r²SCAN gives the Si-N pair (SiAl–NO) in alpha-Al2O3 [R-3c] (charge +1, C1 symmetry, atom: the defect's Si, with 5 O and 1 N as neighbours) a largest eigenvalue of the on-site force-constant matrix (all other atoms held fixed) of 33.8 eV/Å², an on-site force constant along the intermediate principal axis (all other atoms fixed) of 26.4 eV/Å² and a smallest eigenvalue of the on-site force-constant matrix with all other atoms held fixed of 23.5 eV/Å². r²SCAN predicts that the Si-F pair (SiY–FO) in cubic Y2O3 (charge 0, C1 symmetry, atom: the defect's F, with 3 Y as neighbours) has a largest eigenvalue of the on-site force-constant matrix (all other atoms held fixed) of 11.2 eV/Å², an on-site force constant along the intermediate principal axis (all other atoms fixed) of 5.03 eV/Å² and a smallest eigenvalue of the on-site force-constant matrix with all other atoms held fixed of 2.15 eV/Å².